Calculated properties

HSE06 gives WTa$_5$Ag$_2$ (P$\bar{4}$m2) a formation energy from the elements of 0.37 eV per atom.

HSE06 predicts that Li4OBr2 (I4/mmm) (-1% biaxial strain in the (110) plane) has a volume per atom of 14.8 A^3/atom.